First-principles data

Compound & Symmetry & System & Method & WF [eV] & experiment \\
\hline
Cu7GaSi2 & I4/mmm & (100) surface, 5.9 Å film & r2SCAN & 4.61 & - \\
elemental gallium (Ga) & Cmcm & (010)-oriented surface, slab thickness = 4.0 Å & LDA+SOC & 4.64 & Ga (Cmce): work function 4.2 eV (metallic) \\
Zn$_{2}$Ni$_{3}$Ti(10$\bar{1}$0) surface & P$\bar{3}$m1 & slab thickness = 7.1 Å & LDA & 4.17 & - \\
Cu$_{4}$Pt$_{2}$Co(100) surface & Immm & slab thickness = 5.3 Å & r2SCAN & 4.61 & - \\
Ru$_{2}$LaSb$_{2}$(101) surface & I4/mmm & slab thickness = 8.2 Å & r2SCAN & 4.53 & - \\
TiZrAs(100) surface & I4/mmm & slab thickness = 7.5 Å & HSE06 & 3.73 & - \\
Ti3NbFe2 & P4/mmm & (110) surface, 6.2 Å film & MGGAC & 4.37 & - \\
AgPd$_{4}$Ca$_{5}$(101) surface & P4/mmm & slab thickness = 6.9 Å & HSE06 & 3.12 & - \\